crystal, space group, system, functional, result
Mg2Zn2Ta2O9, #147, spin polarization neglected, r²SCAN+rVV10, E_f -2.7 eV per atom
Ba6Ti5GeO18, #38, -, r²SCAN+rVV10, mean atomic volume 13 Å³ per atom